First-principles data

Within AM05, ZrHf4Nb3N8 (R3m) (at 10 GPa) is found to have a density of states within about 0.4 eV of the Fermi level of 0.304 states/eV per atom.
Within PBE, HgSi4 (Ccce) (on the lattice of CuSi4) is found to have a density of states within about 0.4 eV of the Fermi level of 0.392 states/eV per atom.
WMo2VSe8 (P-6m2) (+1% biaxial strain in the (0001) plane) was studied in rVV10, where its density of states within about 0.4 eV of the Fermi level equals 0.172 states/eV per atom, its spin polarisation near the Fermi level equals -25.33 % and its largest spin moment on one atom equals 0.824 μB.
Re2SSe3 (P-3m1) was studied in PBE, where its density of states within about 0.4 eV of the Fermi level equals 0.682 states/eV per atom.